Calculated properties

DFT-r2SCAN predicts that orthorhombic AuNiBa2 (space group Amm2, orthorhombic) has a Ba 5p orbital occupancy per atom of 6.0, a band center ε_5p − EF of occupied Ba states of -14.23 eV, a Ni 3d orbital occupancy per atom of 9.2, a band center ε_3d − EF of occupied Ni states of -1.10 eV, an Au 5d orbital occupancy per atom of 9.8 and a band center ε_5d − EF of occupied Au states of -4.82 eV.
DFT-r2SCAN gives cubic TlPdZrLi (space group F-43m, cubic) a Zr 4d orbital occupancy per atom of 3.1, an occupied Zr 4d band center relative to the valence band maximum of -1.71 eV, a Pd 4d orbital occupancy per atom of 9.2, an occupied Pd 4d band center relative to the valence band maximum of -3.42 eV, a Tl 6s orbital occupancy per atom of 1.3 and an occupied Tl 6s band center relative to the valence band maximum of -7.22 eV.
DFT-r2SCAN gives PbTe5O11 (space group C2/c) a Te 5p orbital occupancy per atom of 1.9, an occupied Te 5p band center relative to the valence band maximum of -4.33 eV, an O 2p orbital occupancy per atom of 5.0 and an occupied O 2p band center relative to the valence band maximum of -2.79 eV.
r2SCAN+U predicts that Ca2MnZrO6 (space group P21/c) has a Mn 3d orbital occupancy per atom of 4.8, an occupied Mn 3d band center relative to the valence band maximum of -3.44 eV, a Zr 4d orbital occupancy per atom of 1.9, an occupied Zr 4d band center relative to the valence band maximum of -2.79 eV, an O 2p orbital occupancy per atom of 5.1 and an occupied O 2p band center relative to the valence band maximum of -1.77 eV.
r2SCAN+U gives orthorhombic NpTlSbO6 (space group Imma, orthorhombic) a Tl 6s orbital occupancy per atom of 1.9, an occupied Tl 6s band center relative to the valence band maximum of -2.92 eV, a Tl 6p orbital occupancy per atom of 0.4, an occupied Tl 6p band center relative to the valence band maximum of -2.39 eV, a Np 6d orbital occupancy per atom of 1.7 and an occupied Np 6d band center relative to the valence band maximum of -3.34 eV.
r2SCAN+rVV10 predicts that monoclinic NdSBr (space group P2_1/c, monoclinic) has a Nd 5d orbital occupancy per atom of 1.7, a S 3p orbital occupancy per atom of 4.7, an occupied S 3p band center relative to the valence band maximum of -1.50 eV, a Br 4p orbital occupancy per atom of 5.4 and an occupied Br 4p band center relative to the valence band maximum of -2.36 eV.
DFT-r2SCAN predicts that hexagonal Co3FeLaB (space group P6/mmm, hexagonal) has a La 5d orbital occupancy per atom of 2.5, a band center ε_5d − EF of occupied La states of -2.87 eV, a La 4f orbital occupancy per atom of 0.3, a band center ε_4f − EF of occupied La states of -1.80 eV, a Fe 3d orbital occupancy per atom of 6.6 and a band center ε_3d − EF of occupied Fe states of -3.05 eV.
DFT-r2SCAN predicts that La12Ni5Ga (space group Immm) has a Ga 4s orbital occupancy per atom of 1.3, a band center ε_4s − EF of occupied Ga states of -5.78 eV, a Ga 4p orbital occupancy per atom of 2.3 and a band center ε_4p − EF of occupied Ga states of -1.18 eV.
DFT-r2SCAN predicts that tetragonal Ga8MnSc2 (space group P4/mmm, tetragonal) has a Sc 3d orbital occupancy per atom of 2.1, a band center ε_3d − EF of occupied Sc states of -2.37 eV, a Mn 3d orbital occupancy per atom of 5.8, a band center ε_3d − EF of occupied Mn states of -2.73 eV, a Ga 4s orbital occupancy per atom of 1.1 and a band center ε_4s − EF of occupied Ga states of -6.61 eV.
DFT-r2SCAN gives rhombohedral ZnPd2RhSc4 (space group R-3m, rhombohedral) a Zn 3d orbital occupancy per atom of 9.9 and a band center ε_3d − EF of occupied Zn states of -7.44 eV.
DFT-r2SCAN gives tetragonal Sn4Au3CuSr2 (space group P-4m2, tetragonal) a Cu 3d orbital occupancy per atom of 9.8, a band center ε_3d − EF of occupied Cu states of -2.90 eV, an Au 5d orbital occupancy per atom of 9.7, a band center ε_5d − EF of occupied Au states of -5.07 eV, a Sn 5s orbital occupancy per atom of 1.6 and a band center ε_5s − EF of occupied Sn states of -7.39 eV.
DFT-r2SCAN gives La2NpTaN6 (space group P21/c) a Np 5f orbital occupancy per atom of 3.7, an occupied Np 5f band center relative to the valence band maximum of -2.04 eV, a Ta 5d orbital occupancy per atom of 2.6, an occupied Ta 5d band center relative to the valence band maximum of -3.63 eV, a N 2p orbital occupancy per atom of 3.8 and an occupied N 2p band center relative to the valence band maximum of -2.47 eV.